First-principles data

Fr2NaScBr2Cl4 in I4/mmm by PET-MAD-S 1.6 (machine-learned potential) => formation energy from the elements -2.31 eV atom⁻¹
ScGaBi2S6 in Pm by GGA-PBEsol => orientationally averaged effective hole mass (harmonic average) 0.619 m0, modulus of rigidity (Hill average) 16.29 GPa, Young's modulus (Voigt–Reuss–Hill average) 42.59 GPa, highest Γ-point phonon frequency of the simulation cell 343.4 cm^-1, enthalpy of mixing ΔH_mix from the P21/m end members ScBiS3 and GaBiS3 22.38 meV atom⁻¹, ν (Hill average) 0.307
ordered Ta2Ga0.5Al0.5C in P-6m2 by r²SCAN+D3(BJ)-ATM+SOC => formation energy from the elements -0.62 eV atom⁻¹
Co4Mn3Fe in Im-3m by HSE06 hybrid DFT => calculated band gap E_g 0.00 eV
Ba4SiGeS4Se4 in Pm, -0.75% uniaxial strain along [010] by MACE-MPA-0 (machine-learned potential) => strain energy E_s 0.239 meV atom⁻¹, uniaxial stress (+ tensile, − compressive) -0.337 GPa
HfPbO4 in P-42_1m by GGA-PBEsol => volume 13.3 A^3/atom
Na4ZnAs2 in R-3m by DFT-LDA => volume 25.2 A^3/atom
Ca2CrSbO6 in C2/m by r2SCAN meta-GGA => volume 11.5 A^3/atom